Formula & Space group & System & Method & Remark & Result \\
\hline
Ba2ZnBiAs & P21/m & - & r2SCAN+SOC & The undoped crystal's own electrons and holes change the coefficient by 10 μV/K or more up to 10¹⁸ per cm³ at 600 K and up to 10¹⁹ at 900 K, and the second set's often at heavier doping and lower temperature too. Those values hang on the gap, and on giving electrons and holes the same relaxation time. r2SCAN usually makes a gap too narrow. HSE06 gives these bands a gap of 0.57 eV & undoped Seebeck coefficient along the third-best conducting direction at 300 K 31 μV K⁻¹ \\
hexagonal CeZnSi & P-6m2 & - & DFT-r2SCAN & - & density of states at the Fermi level 0.83 per eV per atom \\
orthorhombic Sr5Bi2As & Pnma & - & r2SCAN+rVV10 & - & energy above hull (E_hull) 0.0 meV atom⁻¹; crystal binding energy relative to isolated atoms 3.42 eV per atom; calculated density 5.41 g/cm^3; ΔEf with SOC -1.172 eV per atom \\
monoclinic MnFeBr6 & C2/c & - & r2SCAN+SOC & - & Mn orbital magnetic moment (spin quantization axis along [1 0 −0.81]) 0.035 Bohr magnetons; Fe orbital magnetic moment (spin quantization axis along [1 0 −0.81]) 0.074 Bohr magnetons; Mn orbital magnetic moment (spin quantization axis along [1 0 0.37]) 0.027 Bohr magnetons; Fe orbital magnetic moment (spin quantization axis along [1 0 0.37]) 0.057 Bohr magnetons \\
KAuThSe3 & Cmcm & - & r2SCAN+rVV10 & - & magnitude of e²qQ/h at the Au site 125 MHz; Au NQR frequency ν_NQR (highest line) 64.2 MHz \\
K3GdAs2S8 & C2/c & - & r2SCAN+SOC & - & Gd orbital magnetic moment (spin quantization axis along [1 0 0.82]) 0.017 Bohr magnetons; Gd orbital magnetic moment (spin quantization axis along [−0.30 0 1]) 0.016 Bohr magnetons \\
CaCu2Ga2 & P4/nmm & - & DFT-r2SCAN & - & bulk/shear modulus ratio 3.35 \\
tetragonal Cs2OsCl4F2 & I4/mmm & 189Os Mössbauer effect & r2SCAN+rVV10 & - & signed quadrupole coupling constant (QCC) of Os 18.97 mm/s; principal component of the electric field gradient at the osmium site 26.6 ×10²¹ V/m²; Os-site field-gradient asymmetry parameter 0.00 \\
hexagonal ZrIrSi & P-62m & 193Ir Mössbauer effect & DFT-r2SCAN & - & Mössbauer quadrupole splitting of iridium -0.83 mm/s; principal component of the electric field gradient at the iridium site -5.32 ×10²¹ V/m²; Ir-site field-gradient asymmetry parameter 0.30 \\
T-YTaO4 & I41/a & interstitial Ta, in the growth that favours it most & r2SCAN with HSE06 band edges & further charges may be stable & E_form (EF at midgap) 1.65 eV \\
Mn47Sc15Co14P24 metallic glass & - & - & DFT-r2SCAN & a learned potential made the glass & cv (harmonic, 500 K) 0.499 kJ/(kg K); cv (harmonic, 600 K) 0.505 kJ/(kg K) \\
tetragonal SrCo2P2N & I4/mmm & - & r2SCAN+SOC & - & m_orb(Co) for M ∥ c 0.011 Bohr magnetons \\
rhombohedral V2AuC & R-3m & - & DFT-r2SCAN & - & magnitude of e²qQ/h at the Au site 213 MHz; Au NQR frequency ν_NQR (highest line) 106 MHz; principal component of the electric field gradient at the carbon site 0.01 ×10²¹ V/m² \\
orthorhombic CePt & Cmcm & - & DFT-r2SCAN & - & average QTAIM charge of Ce 1.49 e; average QTAIM charge of Pt -1.49 e \\
Cl_i at the MoSi2(110)/Si(111) interface & - & incorporated dose: 1.95x10^14 at/cm2 & DFT-r2SCAN & another sort of site lies lower; a nearly equal site gives another shift; the contact is strongly strained; a lone dopant may differ; an idealized interface; this method failed its lab check & energy of an interstitial in bulk Si relative to the main interface site 2.41 eV; energy change on moving the impurity from the main interface site to the Si site in the first atomic layer of MoSi2 -0.75 eV; ΔE (interface interstitial minus main interface site) 0.00 eV; energy of an interstitial in bulk MoSi2 relative to the main interface site 9.07 eV; ΔE (substituting for Si in bulk MoSi2, relative to the main interface site) 4.17 eV \\
YRhIr2B & P4/mmm & - & DFT-r2SCAN & - & magnitude of e²qQ/h at the Ir site 293 MHz; Ir NQR frequency ν_NQR (highest line) 149 MHz \\
Fe79Co8B13 metallic glass & - & - & DFT-r2SCAN & a learned potential made the glass & Young modulus 132.459 GPa \\
hexagonal LaZnSn & P6_3/mmc & neutral Sn vacancy defect, tin chemical potential at its upper limit & DFT-r2SCAN & - & unrelaxed defect formation energy 3.35 eV \\
tetragonal MgCoFeO4 & P4_122 & - & DFT-HSE06 & - & calculated band-gap energy 3.45 eV \\
trigonal K3Cu2MnCl9 & P-3m1 & - & DFT-r2SCAN & - & Curie transition temperature 353 K; mean-field estimate of the ordering temperature 452 K; Weiss temperature θW 452 K; spin-wave stiffness constant D 774 meV Å²; exchange stiffness A 2.7 pJ/m \\
monoclinic Li3AgNp2Se6 & C2/m & - & DFT-r2SCAN & - & principal component of the electric field gradient at the silver site 1.26 ×10²¹ V/m²; Ag-site field-gradient asymmetry parameter 0.51 \\
orthorhombic Ca2B2O5 (dicalcium diborate) & P2_12_12_1 & positive charge carriers (holes) & HSE06+SOC & The holes are so heavy that they may hop rather than move in bands, which the calculation assumes & S at carrier concentration 1e+18 cm⁻³ and T = 600 K 776 μV K⁻¹; S at carrier concentration 1e+19 cm⁻³ and T = 600 K 577 μV K⁻¹; S at carrier concentration 1e+20 cm⁻³ and T = 600 K 378 μV K⁻¹; S at carrier concentration 1e+21 cm⁻³ and T = 600 K 179 μV K⁻¹ \\
Ca6Co(CN2)2N3 & P21212 & at 600 K & DFT-r2SCAN & - & lattice thermal conductivity along the a axis 2.1 W/mK; lattice thermal conductivity along the b axis 1.3 W/mK; κL,c 2.8 W/mK \\
rhombohedral VSeS & R-3m & - & r2SCAN+SOC & - & m_orb(Se) for M ∥ c 0.004 Bohr magnetons; orbital magnetic moment of selenium with spins along [1 −1 0] 0.010 Bohr magnetons \\
tetragonal BaIrPdGa2 & P4/nmm & - & DFT-r2SCAN & - & magnitude of e²qQ/h at the Ir site 240 MHz; Ir NQR frequency ν_NQR (highest line) 120 MHz \\
tetragonal MnFe3 & I4/mmm & - & r2SCAN+SOC & - & MAE/V -0.11 MJ/m³; MAE -0.0088 meV per magnetic atom \\
tetragonal Sr2PtGa3Al4 & P-4m2 & - & DFT-r2SCAN & - & principal component of the electric field gradient at the platinum site -12.9 ×10²¹ V/m²; Pt-site field-gradient asymmetry parameter 0.00 \\
tetragonal LaHfZrIr2 & I-4m2 & - & DFT-r2SCAN & - & principal component of the electric field gradient at the hafnium site 21.3 ×10²¹ V/m² \\
LaMg9Pt2 & I41/amd & - & DFT-r2SCAN & - & principal component of the electric field gradient at the platinum site 4.42 ×10²¹ V/m²; Pt-site field-gradient asymmetry parameter 0.95 \\
orthorhombic IrF4 (iridium(IV) fluoride) & Cmce & - & r2SCAN+rVV10 & - & magnitude of the spin contribution to the iridium magnetic moment in the presence of SOC 0.14 Bohr magnetons; total spin moment (SOC included) 0.28 μB per formula unit \\
tetragonal BaIr4In2Ge4 & I-42m & 193Ir Mössbauer effect & DFT-r2SCAN & - & Mössbauer quadrupole splitting of iridium -2.49 mm/s; principal component of the electric field gradient at the iridium site -16.1 ×10²¹ V/m²; Ir-site field-gradient asymmetry parameter 0.16 \\
cubic YP(100)/cubic SiC2N4(100) junction & - & - & r2SCAN+rVV10 & - & interfacial dipole shift -0.97 eV \\